Simulation summary

As on O's site in HfZrO4 (P-1) (an ordered alloy, on the 2i site with 1 Hf + 2 Zr + 1 O neighbours at a mean 2.20 Å) was studied in DFT (r2SCAN), where its distance between As and its nearest neighbor O in the +2 charge state equals 1.98 Å and its Δr(As) from the lattice site, q = +2 equals 1.95 Å.